DFT results

Within SCAN, CoRu₂Si₆ in Immm (remark: doubtful: it includes the strain energy of another functional's geometry) is found to have a formation energy of -0.4 eV/atom. Within vdW-DF2, Pd2Au3Ag in C2/m (+1% biaxial strain in the (001) plane) is found to have a volume of 20 Å³/atom. α-Ti in P6₃/mmc (under uniaxial strain of +1.5% in the [0001] direction) was studied in LDA, where its lowest optical phonon at the zone centre (negative if imaginary) equals 98.90 cm⁻¹. Within PET-OMAD-S+D3(BJ) (machine-learned potential), Sb₄Al₂P₃As₃ in P3m1 (at 4 gigapascals) is found to have a volume of 24 Å³/atom.